DFT results

2H-MoTe2:S (P63/mmc, [S] = 2.6×10²⁰ cm⁻³, 1% of Te sites), bulk layered material, ordered neutral dopants, lattice constants fixed at pristine r2SCAN+rVV10 values, SOC neglected; LAK on r2SCAN+rVV10 geometries (remark: not checked against measurements); folding-corrected conduction band slope dE/dk relative to the undoped band's, at the energy one electron per dopant would fill up to 0.99; spectral weight retained by the unfolded CB at the energy that one electron per dopant would fill it to 99 %; contribution of sulfur orbitals to the conduction band at the hypothetical Fermi surface for one electron per dopant 0.1 %; conduction-band character from the original atom on the dopant site before substitution, at the one-electron-per-dopant Fermi level 0.2 %
wurtzite CdS (P63mc) with Cl on 6.25% of the S sites (1.2×10²¹ cm⁻³), periodic array of neutral dopants, at the undoped r2SCAN+rVV10 lattice, no spin-orbit coupling; DFT (r2SCAN) (remark: not checked against measurements); zone-folding-corrected Fermi velocity ratio vF(doped)/vF(undoped band) 0.99; unfolded spectral weight at the Fermi level 94 %; chlorine admixture in the band at the Fermi energy 4.3 %; wavefunction weight of the undoped band on the replaced atom at kF 3.4 %
ZnSe:Li (F-43m, N_Li = 6.9×10²⁰ cm⁻³, 3.12% of Zn sites), periodic dopants in charge state q = 0, undoped lattice parameters from r2SCAN, w/o SOC; DFT (r2SCAN) (remark: not checked against measurements); zone-folding-corrected Fermi velocity ratio vF(doped)/vF(undoped band) 0.97; unfolded spectral weight at the Fermi level 97 %; lithium admixture in the band at the Fermi energy 0.5 %; wavefunction weight of the undoped band on the replaced atom at kF 0.7 %
BAs (F-43m) with Zn on 6.25% of the B sites (2.3×10²¹ cm⁻³), periodic array of neutral dopants, at the undoped r2SCAN lattice, no spin-orbit coupling; TASK on r2SCAN geometries (remark: not checked against measurements; the mass is rough, as the band is strongly mixed); zone-folding-corrected Fermi velocity ratio vF(doped)/vF(undoped band) 0.96
R3m InGaZnO4 with 11.1% of the In atoms replaced by Mn (1.4×10²¹ cm⁻³), gallium and zinc occupying different crystal layers, neutral dopant superlattice, r2SCAN cell parameters of the undoped host, SOC excluded; HSE06 on r2SCAN geometries (remark: not checked against measurements); folding-corrected conduction band slope dE/dk relative to the undoped band's, at the energy one electron per dopant would fill up to 0.97; spectral weight retained by the unfolded CB at the energy that one electron per dopant would fill it to 96 %; contribution of manganese orbitals to the conduction band at the hypothetical Fermi surface for one electron per dopant 1.8 %; conduction-band character from the original atom on the dopant site before substitution, at the one-electron-per-dopant Fermi level 2.9 %
cubic SrTiO3 (Pm-3m) with H/(H+O) = 1.23% (6.2×10²⁰ cm⁻³), periodic dopants in charge state q = 0, undoped lattice parameters from r2SCAN, w/o SOC; TASK on r2SCAN geometries (remark: not checked against measurements); zone-folding-corrected Fermi velocity ratio vF(doped)/vF(undoped band) 0.96; unfolded spectral weight at the Fermi level 99 %; hydrogen admixture in the band at the Fermi energy 0.0 %; wavefunction weight of the undoped band on the replaced atom at kF 0.0 %
GaAlAs2:Si (P-4m2, [Si] = 6.8×10²⁰ cm⁻³, 6.25% of Al sites), neutral dopants arranged periodically in an ordered alloy, fixed undoped r2SCAN cell, without spin-orbit interaction; TASK on r2SCAN geometries (remark: not checked against measurements); zone-folding-corrected Fermi velocity ratio vF(doped)/vF(undoped band) 0.94; unfolded spectral weight at the Fermi level 94 %; silicon admixture in the band at the Fermi energy 3.8 %; wavefunction weight of the undoped band on the replaced atom at kF 0.7 %
R3m phase of InGaZnO4 with tin impurities occupying 6.25% of the zinc lattice sites (7.7×10²⁰ per cm³), gallium and zinc occupying different crystal layers, neutral dopant superlattice, r2SCAN cell parameters of the undoped host, SOC excluded; LAK on r2SCAN geometries (remark: not checked against measurements); zone-folding-corrected Fermi velocity ratio vF(doped)/vF(undoped band) 0.99; unfolded spectral weight at the Fermi level 78 %; tin admixture in the band at the Fermi energy 4.8 %; wavefunction weight of the undoped band on the replaced atom at kF 0.5 %
GaAlAs2:Te (P-4m2, [Te] = 3.4×10²⁰ cm⁻³, 1.56% of As sites), neutral dopants arranged periodically in an ordered alloy, fixed undoped r2SCAN cell, without spin-orbit interaction; DFT (r2SCAN) (remark: not checked against measurements); zone-folding-corrected Fermi velocity ratio vF(doped)/vF(undoped band) 1; unfolded spectral weight at the Fermi level 99 %; tellurium admixture in the band at the Fermi energy 1.5 %; wavefunction weight of the undoped band on the replaced atom at kF 0.6 %
R3m InGaZnO4 with 11.1% of the Ga atoms replaced by Sc (1.4×10²¹ cm⁻³), gallium and zinc occupying different crystal layers, neutral dopant superlattice, r2SCAN cell parameters of the undoped host, SOC excluded; DFT (r2SCAN) (remark: not checked against measurements); folding-corrected conduction band slope dE/dk relative to the undoped band's, at the energy one electron per dopant would fill up to 0.99; spectral weight retained by the unfolded CB at the energy that one electron per dopant would fill it to 97 %; contribution of scandium orbitals to the conduction band at the hypothetical Fermi surface for one electron per dopant 0.8 %; conduction-band character from the original atom on the dopant site before substitution, at the one-electron-per-dopant Fermi level 1.8 %
R3m InGaZnO4 with 11.1% of the Zn atoms replaced by Pb (1.4×10²¹ cm⁻³), gallium and zinc occupying different crystal layers, neutral dopant superlattice, r2SCAN cell parameters of the undoped host, SOC excluded; DFT (r2SCAN) (remark: not checked against measurements); folding-corrected conduction band slope dE/dk relative to the undoped band's, at the energy one electron per dopant would fill up to 0.91; spectral weight retained by the unfolded CB at the energy that one electron per dopant would fill it to 82 %; contribution of lead orbitals to the conduction band at the hypothetical Fermi surface for one electron per dopant 3.0 %; conduction-band character from the original atom on the dopant site before substitution, at the one-electron-per-dopant Fermi level 0.8 %
cubic SrTiO3 (Pm-3m) with Ge on 12.5% of the Ti sites (2.1×10²¹ cm⁻³), periodic array of neutral dopants, at the undoped r2SCAN lattice, no spin-orbit coupling; TASK on r2SCAN geometries (remark: not checked against measurements); folding-corrected conduction band slope dE/dk relative to the undoped band's, at the energy one electron per dopant would fill up to 0.95; spectral weight retained by the unfolded CB at the energy that one electron per dopant would fill it to 88 %; contribution of germanium orbitals to the conduction band at the hypothetical Fermi surface for one electron per dopant 0.2 %; conduction-band character from the original atom on the dopant site before substitution, at the one-electron-per-dopant Fermi level 12 %
SnO2 (P42/mnm) doped on the Sn site at an atomic ratio Mn/(Mn+Sn) of 4.17% (1.1×10²¹ cm⁻³), periodic dopants in charge state q = 0, undoped lattice parameters from r2SCAN, w/o SOC; LAK on r2SCAN geometries (remark: not checked against measurements); folding-corrected conduction band slope dE/dk relative to the undoped band's, at the energy one electron per dopant would fill up to 0.91; spectral weight retained by the unfolded CB at the energy that one electron per dopant would fill it to 90 %; contribution of manganese orbitals to the conduction band at the hypothetical Fermi surface for one electron per dopant 3.7 %; conduction-band character from the original atom on the dopant site before substitution, at the one-electron-per-dopant Fermi level 2.3 %
crystalline BAs (F-43m) containing 3.12 Cd_B impurities per hundred B sites (1.1×10²¹ cm⁻³), periodic dopants in charge state q = 0, undoped lattice parameters from r2SCAN, w/o SOC; LAK on r2SCAN geometries (remark: not checked against measurements; its carriers are neither clearly free nor bound); v/v0 of the valence band, unfolded, at the energy one hole per dopant would reach 0.88; percentage of spectral weight left in the unfolded valence band at the level reached if each dopant contributed one hole 51 %; Cd share of the valence band at the Fermi level for one hole per dopant 12 %; percentage of valence-band character on the replaced atom in the pristine host at the Fermi energy set by one hole per dopant 1.4 %
α-Ga2O3 (R-3c) with Sb/(Sb+Ga) = 6.25% (2.6×10²¹ cm⁻³), periodic dopants in charge state q = 0, undoped lattice parameters from r2SCAN, w/o SOC; HSE06 on r2SCAN geometries (remark: not checked against measurements); folding-corrected conduction band slope dE/dk relative to the undoped band's, at the energy one electron per dopant would fill up to 0.86; spectral weight retained by the unfolded CB at the energy that one electron per dopant would fill it to 67 %; contribution of antimony orbitals to the conduction band at the hypothetical Fermi surface for one electron per dopant 14 %; conduction-band character from the original atom on the dopant site before substitution, at the one-electron-per-dopant Fermi level 3.2 %
InAlP2, P-4m2 phase, with 3.12% of P replaced by Se (6.8 × 10^20 cm^-3), neutral dopants arranged periodically in an ordered alloy, fixed undoped r2SCAN cell, without spin-orbit interaction; LAK on r2SCAN geometries (remark: not checked against measurements); zone-folding-corrected Fermi velocity ratio vF(doped)/vF(undoped band) 1; unfolded spectral weight at the Fermi level 88 %; selenium admixture in the band at the Fermi energy 3.2 %; wavefunction weight of the undoped band on the replaced atom at kF 1.2 %
R3m phase of InGaZnO4 with lanthanum impurities occupying 6.25% of the zinc lattice sites (7.7×10²⁰ per cm³), gallium and zinc occupying different crystal layers, neutral dopant superlattice, r2SCAN cell parameters of the undoped host, SOC excluded; DFT (r2SCAN) (remark: not checked against measurements); zone-folding-corrected Fermi velocity ratio vF(doped)/vF(undoped band) 0.99; unfolded spectral weight at the Fermi level 97 %; lanthanum admixture in the band at the Fermi energy 0.5 %; wavefunction weight of the undoped band on the replaced atom at kF 0.5 %
diamond (Fd-3m) with Si on 0.781% of the C sites (1.4×10²¹ cm⁻³), periodic array of neutral dopants, at the undoped r2SCAN lattice, no spin-orbit coupling; DFT (r2SCAN) (remark: not checked against measurements); folding-corrected conduction band slope dE/dk relative to the undoped band's, at the energy one electron per dopant would fill up to 1; spectral weight retained by the unfolded CB at the energy that one electron per dopant would fill it to 94 %; contribution of silicon orbitals to the conduction band at the hypothetical Fermi surface for one electron per dopant 1.8 %; conduction-band character from the original atom on the dopant site before substitution, at the one-electron-per-dopant Fermi level 0.8 %
InP:Sb (F-43m, N_Sb = 6.1×10²⁰ cm⁻³, 3.12% of P sites), neutral dopant repeated periodically, cell clamped at the dopant-free r2SCAN+rVV10 lattice, SO coupling ignored; DFT (r2SCAN) (remark: not checked against measurements); folding-corrected conduction band slope dE/dk relative to the undoped band's, at the energy one electron per dopant would fill up to 1.01; spectral weight retained by the unfolded CB at the energy that one electron per dopant would fill it to 97 %; contribution of antimony orbitals to the conduction band at the hypothetical Fermi surface for one electron per dopant 0.9 %; conduction-band character from the original atom on the dopant site before substitution, at the one-electron-per-dopant Fermi level 1.2 %
SnO2 (P42/mnm) with V on 4.17% of the Sn sites (1.1×10²¹ cm⁻³), periodic array of neutral dopants, at the undoped r2SCAN lattice, no spin-orbit coupling; DFT (r2SCAN) (remark: not checked against measurements); folding-corrected conduction band slope dE/dk relative to the undoped band's, at the energy one electron per dopant would fill up to 0.89; spectral weight retained by the unfolded CB at the energy that one electron per dopant would fill it to 93 %; contribution of vanadium orbitals to the conduction band at the hypothetical Fermi surface for one electron per dopant 2.0 %; conduction-band character from the original atom on the dopant site before substitution, at the one-electron-per-dopant Fermi level 2.2 %
cubic SrTiO3 (Pm-3m) with La on 6.25% of the Sr sites (1.0×10²¹ cm⁻³), periodic array of neutral dopants, at the undoped r2SCAN lattice, no spin-orbit coupling; TASK on r2SCAN geometries (remark: not checked against measurements; forms that distort the whole host were lower); zone-folding-corrected Fermi velocity ratio vF(doped)/vF(undoped band) 0.98; unfolded spectral weight at the Fermi level 99 %; lanthanum admixture in the band at the Fermi energy 0.3 %; wavefunction weight of the undoped band on the replaced atom at kF 0.1 %
2H polytype of MoSe2 (P63/mmc) with oxygen replacing 6.25% of the selenium (2.0×10²¹ dopant atoms per cm³), bulk layered material, ordered neutral dopants, lattice constants fixed at pristine r2SCAN+rVV10 values, SOC neglected; LAK on r2SCAN+rVV10 geometries (remark: not checked against measurements); folding-corrected conduction band slope dE/dk relative to the undoped band's, at the energy one electron per dopant would fill up to 0.82; spectral weight retained by the unfolded CB at the energy that one electron per dopant would fill it to 85 %; contribution of oxygen orbitals to the conduction band at the hypothetical Fermi surface for one electron per dopant 1.3 %; conduction-band character from the original atom on the dopant site before substitution, at the one-electron-per-dopant Fermi level 1.0 %
GaN (space group P63mc) doped with 1.2×10²¹ cm⁻³ In (2.78% of the Ga sublattice), periodic dopants in charge state q = 0, undoped lattice parameters from r2SCAN, w/o SOC; TASK on r2SCAN geometries (remark: not checked against measurements); folding-corrected conduction band slope dE/dk relative to the undoped band's, at the energy one electron per dopant would fill up to 0.99; spectral weight retained by the unfolded CB at the energy that one electron per dopant would fill it to 98 %; contribution of indium orbitals to the conduction band at the hypothetical Fermi surface for one electron per dopant 2.7 %; conduction-band character from the original atom on the dopant site before substitution, at the one-electron-per-dopant Fermi level 1.0 %